At the r2SCAN+rVV10 level, an (010)-oriented 180° domain boundary in polar orthorhombic ZrO2, space group Pca2_1 (no reversal of the tetragonal pattern, no shift of the polar layers, a strained 0% and b strained -3% in the plane normal to the polar axis) (remark: not checked against measurements) shows a computed E_gap (of a single domain, on the supercell's k-mesh) of 4.33 eV, a computed E_gap (with the walls, on the supercell's k-mesh) of 4.25 eV, a VBM shift relative to a single domain of 0.12 eV and a ΔEc relative to a single domain of 0.04 eV.

At the DFT-r2SCAN level, TaN (tantalum nitride) in P-6m2 (WC structure, under uniaxial tensile stress along [2-1-10]) (remark: not checked against measurements) shows an engineering tensile strain at peak stress of 25 %.

At the r2SCAN-D4//ωB97X-D3(BJ) level, the gas-phase dissociation TaOF2 → TaF2 + O (remark: not checked against measurements; a ground state's spin is unsure) shows a bond strength (BDE, 0 K) of 8.13 eV.

At the rev-vdW-DF2 level, the CH3CH adsorbate on Ru(10-15) shows an adsorbate net charge from Bader charge analysis of -0.32 e, an adsorption-induced work function change at a coverage of one adsorbate per 1.35 nm² of -0.18 eV and a highest harmonic wavenumber of the adsorbate of 2980 1/cm.

At the PBE0-D3(BJ)//ωB97X-D3(BJ) level, the gas-phase dissociative ionization e⁻ + Ag(PMe3) → Ag⁺ + PMe3 + 2 e⁻ (remark: not checked against measurements) shows a thermodynamic threshold energy at 0 K of 8.17 eV.

At the PW6B95-D3(BJ)//ωB97X-D3(BJ) level, the gas-phase reaction between ZrCl4 and SiCl2 yielding the insertion product Zr(SiCl3)Cl3 (remark: the same calculation in ωB97M-V missed its lab check on transition metals' reaction enthalpies; the bond is only partly broken in the product) shows a heat of reaction ΔH at 298 K of -47.2 kJ/mol.

According to r2SCAN ΔSCF on r2SCAN+rVV10 geometries, an O atom (in C7H11HfO2; bonded to C and Hf; accepting an H bond from O) of the adsorbed product of the step O-Hf(MeCp)2(OMe)* + H2O → O-Hf(MeCp)(OH)(OMe)* + MeCpH (earlier: Hf(MeCp)2Me(OMe) binds at O-H and loses Me as CH4) on low-cristobalite SiO2 (101) facet terminated by single silanols at 4.9/nm² (adsorbate coverage of 0.61 per nm²) (remark: not checked against measurements; the product may have lower forms) has a core-level O 1s binding-energy shift (relative to O bonded to C and Hf in gaseous Hf(MeCp)2Me(OMe)) of 0.84 eV, an initial-state part of the O 1s shift (relative to O bonded to C and Hf in gaseous Hf(MeCp)2Me(OMe)) of 1.30 eV and a final-state (screening) part of the O 1s shift (relative to O bonded to C and Hf in gaseous Hf(MeCp)2Me(OMe)) of -0.46 eV.

According to r2SCAN+rVV10, one CO molecule in hydrogenated amorphous silicon nitride (a-SiN:H, 20 at.% H, Si44N62H26 supercell) (at the migration bottleneck of one model cell, inside a ring containing 6 Si and 6 N, centre 0.84 Å from the nearest atom of the guest-free glass, minimum guest–host distance 1.89 Å (C–H)) (remark: the glass is a bond-switching model; for the intact gas, which may also react with the glass) has a length of the jump through the saddle point of 6.7 Å, a max. net displacement of a matrix atom in the diffusion jump of 0.9 Å, an energy barrier for that single jump from its higher-energy side at coarser settings of 1.23 eV and an Em of that single hop from its lower-energy site (coarser settings) of 3.34 eV.

According to HSE06 (partly with r2SCAN force constants) + T-matrix and Boltzmann transport, a Ce_C center in diamond (carbon) (neutral point defects, number density 1·10²⁰ cm⁻³) (remark: the same calculation in r2SCAN missed its lab check; from a small supercell, whose images affect the defect strongly) has a phonon heat conductivity at a temperature of 200 K of 477 W/(m K), a phonon heat conductivity at a temperature of 400 K of 407 W/(m K) and a phonon heat conductivity at a temperature of 600 K of 382 W/(m K).

At the transition-state theory on ωB97M-V//r2SCAN+rVV10 level, (cyclopentadienyl)trimethoxohafnium adsorbed on a full inhibitor layer of acetic acid (bound by AcOH + NH2* → C2H3O2* + NH3; 4.3 per nm²), less one molecule per cell, on amorphous Si3N4 with 4.3 NH2 and 4.3 NH per nm² (1.16 nm² cell) (remark: not checked against measurements; one patch of a glass that a learned potential made; the slab has a lower form; with estimated vibrations) shows a molecular desorption activation energy from the local Arrhenius slope at 250 °C of 1.02 eV, a lg(k_des/s⁻¹), molecular desorption, T = 150 °C of 6.1, a lg(k_des/s⁻¹), molecular desorption, T = 250 °C of 8.5 and a lg(k_des/s⁻¹), molecular desorption, T = 350 °C of 10.0.

According to a collision-limit estimate on ωB97M-V//PBE0-D3(BJ), the gas-phase reaction GeH4 → GeH3 + H (remark: not checked against measurements) has an upper-limit estimate of log10(k∞ / s⁻¹) at T = 200 °C of -21.4, an upper-limit estimate of log10(k∞ / s⁻¹) at T = 300 °C of -14.7 and an upper-limit estimate of log10(k∞ / s⁻¹) at T = 400 °C of -9.9.

According to HISS, a Hg_Al center in wurtzite aluminum nitride in P6_3mc (net magnetization 2 μB (q = +1), 1 μB (q = 0)) (remark: this method missed its lab check) has a charge-state transition level (1+/0) referenced to the VBM of 0.94 eV and a charge-state transition level (1+/0) under the CBM of 5.68 eV.

According to r2SCAN+rVV10, a top Zr atom (originally bonded to 6 F) carrying 2 dmae (the surface has 2 F fewer; dmae = 2-dimethylaminoethoxide) on β-ZrF4 (100) surface (1.54 nm² supercell) (remark: a state may be metastable) has a Bader atomic charge of Zr of 2.74 e, a total ligand charge from Bader analysis of -0.99 e, an outward displacement of the Zr atom of 0.13 Å, a shortest bond length between the Zr atom and the surface of 2.09 Å and a number of unbroken bonds between the Zr atom and the surface of 4.

According to DFT-r2SCAN, an In atom (bonded to 5 O; 3.13 Å from the defect) at interstitial H (charge -1; as H on metal; nearest metals Zn at 1.6 Å, In at 1.9 Å, In at 2.4 Å, In at 3.1 Å and In at 3.2 Å) in amorphous In-Ga-Zn oxide (In:Ga:Zn = 4:2:3) (remark: not checked against measurements; a learned potential made the glass; usually not the lowest form at this charge; includes a lasting rearrangement of the glass; without the cell's charged background, about 0.2 eV higher per unit of positive charge; with the core hole its sign may differ) has an initial-state In 1s core-level binding energy shift relative to the In average in the defect-free film of 0.24 eV and a change in the atom's initial-state In 1s binding energy on introducing the defect of 0.04 eV.

At the DFT-HSE06 level, a Rh_B center in h-boron nitride (remark: less sure for a partly filled d or f shell; a charge may not be stable; the host's gap may be too narrow) shows a charge-state transition level (2−/3−) referenced to the VBM of 5.25 eV and a charge-state transition level (2−/3−) under the CBM of 0.26 eV.

At the r2SCAN+rVV10//rev-vdW-DF2 level, the bond scission of adsorbed AlHCl2 that gives AlHCl* and Cl* on molybdenum (110) (remark: this method puts whole depositions too far uphill) shows an energy change of the surface reaction, each species adsorbed on its own of -0.72 eV.

At the r2SCAN+rVV10 level, a top Y atom (originally bonded to 8 F) carrying 2 H (the surface has 2 F fewer) on YF3(010) surface (1.66 nm² supercell) shows a Bader atomic charge of Y of 2.33 e, a total ligand charge from Bader analysis of -1.31 e, an outward displacement of the Y atom of -0.07 Å, a shortest bond length between the Y atom and the surface of 2.21 Å and a number of unbroken bonds between the Y atom and the surface of 6.

At the PBEsol on HSE06 geometries level, N_C–H_i in 4H-silicon carbide in P6_3mc (4H polytype, charge +1, spin 1/2, on the quasi-cubic site of C, about Cs symmetry, nucleus: Si with 4 C at 1.87 to 1.89 Å, 2.46 Å from the atom with the most spin) (remark: this charge is never the stable one) shows a spin density integrated over the atom's Voronoi cell of 0.007 electrons.

According to LAK on r2SCAN geometries, an O atom (neighbours Ga at 1.78 Å (which has 3 O), Ga at 1.90 Å (5 O), In at 2.35 Å (5 O); 3.76 Å from the defect) at an O vacancy holding one H (charge 0; as H on metal; the missing O was bonded to 1 In, 1 Ga and 1 Zn; nearest metals Zn at 1.9 Å, In at 2.2 Å, Ga at 2.9 Å, Zn at 3.3 Å and Zn at 3.7 Å) in amorphous In-Ga-Zn-O (In:Ga:Zn = 1:3:2) (remark: not checked against measurements; a learned potential made the glass; this form is never the stable one in HSE06) has a ¹⁷O isotropic hyperfine coupling constant of -19.7 MHz, a ¹⁷O hyperfine coupling Axx (smallest-magnitude principal value) of -9.2 MHz, an intermediate-magnitude ¹⁷O A-tensor principal component of -9.4 MHz and a principal value of A(¹⁷O) with the largest magnitude of -40.6 MHz.

According to r2SCAN+rVV10, the etch step HBr(g) → Br (on 1 Ga) + H (on 1 As) (HBr splitting its H-Br bond, starting over Ga and As) on bare In0.5Ga0.5As(110) (1.46 nm² cell) (remark: the alloy is an ordered stand-in) has a zero-point vibrational energy correction to the adsorption energy before reaction of 0.04 eV and a ZPVE correction to ΔE_rxn (product relative to separated reactants) of 0.06 eV.

At the DFT-HSE06 level, Ta3Be2 in P4/mbm (r2SCAN-optimized geometry) shows a mean Fermi velocity vF of 5.36 ×10⁵ m/s.

At the RPBE//rev-vdW-DF2 level, the reaction CH3C(CH2)NH2* → CH3C(CH)NH2* + H* on Si-terminated CoSi2(111) (remark: not checked against measurements) shows an energy change of the surface reaction, each species adsorbed on its own of 0.04 eV.

At the ωB97M-V/C-PCM//B3LYP-D4 with no outer waters and a literature proton hydration energy level, the ionization of [Al(C5H7O2)(H2O)4]²⁺ in water to H⁺ and the conjugate base [Al(C5H7O2)(OH)(H2O)3]⁺ (ligand, in any protonation state: acetylacetonate) (remark: the same calculation in ωB97M-V/SMD missed its lab check) shows an acid dissociation constant (pKa) at 25 °C of -3.9.

At the rev-vdW-DF2 level, an ordered monolayer of the carboxylic acid C12H24O3 (R-COOH → RCOO* + H*, R = 11-hydroxyundecyl, H* on a surface anion) on bare monoclinic WO3(001) (3.69 molecules per nm², 2 per cell) (remark: this kind of calculation missed its lab check; such tilts were far too large; protons moved, so the layer isn't quite the equation's product) shows a mean polar angle of the tail axes w.r.t. the surface normal of 49 deg.